First-principles data

## Fr4ZnP2 in R-3m
DFT-HSE06 results
theoretical widest gap near the Fermi level: 0.937 eV
theoretical gap between filled and empty levels: 0.937 eV

## ordered Pt3Al0.5In0.5 in Fm-3m
r2SCAN+D3(BJ) results
theoretical band gap: 0.00 eV

## AlAg4Mg3 in R-3m, Al-site Cd, 1 in 4
DFT-PBEsol results
substitution energy: 0.09 eV

## InRh4NbMg2 in P4/mmm, neutral Nb vacancy, 32-atom cell
SOGGA results
density of states within about 0.4 eV of the Fermi level: 0.344 states/eV per atom

## SnZrS4 in Imma, (110) slab, 5.1 Å film
HSE03 results
electron affinity: 4.50 eV

## Co3Si in P63/mmc, Si-site vanadium, 1 in 6
mBEEF results
density of states within about 0.4 eV of the Fermi level: 0.878 states/eV per atom

## ZnHgMgTe3 in Cm, (010) slab, 4.5 Å film
DFT-r2SCAN results
surface energy: 0.23 J/m²

## Sc3P2Bi in P63/mmc, neutral Sc-on-Bi antisite, 36-atom cell
HISS results
density of states within about 0.4 eV of the Fermi level: 0.355 states/eV per atom